DFT results

Compound & Case & Functional & Remark & min. Ni-Ni bond distance [Å] & Maximum Ni–Ni bond length [Å] & Nickel–oxygen bond distance to the adsorbate [Å] & Nickel–carbon bond distance to the adsorbate [Å] \\
\hline
bare Ni(111) surface & surface Ni atom (bonded to 9 Ni, and to O and C of the adsorbate; 0.1 Å above the adsorbate-free surface's top heavy atom; one of 2 alike) beside reacted Mo(CO)6 (split into C5MoO5 (on Ni) and CO (on Ni)), surface coverage 1.20 nm⁻² & r2SCAN+rVV10 & other products may be lower & 2.43 & 2.50 & 2.07 & 2.24 \\